First-principles data

| Formula | System | Method | Remark | E_vac − E_CBM [eV] |
|---|---|---|---|---|
| Bi4Sb2Te9 | freestanding sheet | HSE06 | - | 4.24 |
| Bi3SbTe6 | sheet | PBEsol | - | 4.41 |
| InF | sheet | r2SCAN | - | 2.95 |
| MoSe2 | freestanding sheet, on the lattice of NbSe2 | PBE | - | 4.38 |
| ordered Sn0.5Si0.5F4 | freestanding sheet | PBE | doubtful | 6.27 |
| Cu2WS4 | freestanding sheet | PW91+U | - | 4.22 |
| CdO | freestanding sheet, -2.4% biaxial strain in its plane | HSE06 | - | 3.49 |
| PbBi2Te4 | freestanding sheet | PW91 | - | 4.49 |
| Bi2SeTe2 | freestanding sheet | PBE | - | 4.63 |
| GeBi2Se2Te2 | freestanding sheet | PW91 | doubtful | 5.16 |
| Bi2Se3 | freestanding sheet | PBE | - | 5.11 |
| BiSb3S6 | freestanding sheet | RPBE | doubtful: it relaxed to a cell whose proportions differ from the given one's by over 8% | 4.84 |
| VSeTe | freestanding sheet, +3% uniaxial strain along a shortest lattice vector | PBE | - | 5.04 |
| ZnCl2 | freestanding sheet, -1% biaxial strain in its plane | r²SCAN+D3(BJ) | - | 2.75 |
| ordered Sn0.5Ge0.5Te | freestanding sheet, +4% biaxial strain in its plane | revPBE | doubtful | 3.45 |
| BiNbS2Se2 | freestanding sheet, +1.5% biaxial strain in its plane | HSE06@PBE | doubtful | 4.65 |